DFT results

At the r2SCAN on HSE06 geometries level, a N dopant on an O site neighboring a Na dopant on a Mg site in cubic MgO (magnesia) (Fm-3m) (charge +3, spin 1/2, about C1 symmetry, nucleus: Mg with 5 O at 1.87 to 2.47 Å and 1 N at 1.96 Å, 1.96 Å from the atom with the most spin) shows a CQ(²⁵Mg) of 13.5 MHz and an integrated spin magnetization in the atom's Voronoi volume of 0.021 electrons.